DFT results

Task: estimate the PBE+D3(BJ) result for ordered W0.75Mo0.25SSe (space group Pm) (+1.5% strain applied along the [010] axis).
Answer: hole effective mass (harmonic mean over directions) 0.751 m₀, E_strained − E_unstrained 2.537 meV per atom and axial stress under uniaxial loading (tensile positive) 2.957 GPa

Task: estimate the LDA result for Mg3ZnSe4 (space group Cm).
Answer: hole effective mass (harmonic mean over directions) 0.392 m₀